{"formula": "amorphous In-Ga-Zn-O (In:Ga:Zn = 2:1:1)", "case": "O atom (of a hydroxyl; neighbours Zn at 1.97 Å (which has 4 O), Zn at 2.02 Å (4 O), In at 2.24 Å (6 O); H at 1.006 Å; 1.01 Å from the defect) at interstitial H (charge +1; as a hydroxyl; nearest metals Zn at 2.2 Å, Ga at 2.4 Å, Zn at 2.4 Å, In at 2.6 Å and In at 2.8 Å), broadened by 1 eV, energy scale aligned to the experimental peak of ZnO", "xc": "LAK with a full core hole on r2SCAN geometries", "remark": "not checked against measurements; a learned potential made the glass", "peak cross-section of the O K-edge absorption (the only peak) [Mb]": 1.61}
{"formula": "wurtzite GaN", "sg": "P6₃mc", "case": "O-vacancy pair (O_N–v_N), charge 0, atom: Ga with 2 N at 2.00 Å, 1 O at 2.20 Å and 1 Ga at 2.65 Å, 1.7 Å from the defect", "xc": "HSE06 ΔSCF on r2SCAN geometries", "remark": "such values missed their lab check, which had only other elements", "core-level Ga 2p binding-energy shift (relative to the perfect crystal) [eV]": -0.11}
{"formula": "the reaction CH3C(C)CH* → CH3CC* + CH* on Al/Ni-terminated NiAl(110)", "xc": "optB88-vdW//rev-vdW-DF2", "remark": "not checked against measurements", "reaction energy (each species adsorbed separately) [eV]": 0.16}
{"formula": "the gas-phase dissociation POF2⁺ → POF + F⁺", "xc": "ωB97M-V//ωB97X-D3(BJ)", "remark": "not checked against measurements", "dissociation energy at 0 K [eV]": 10.53}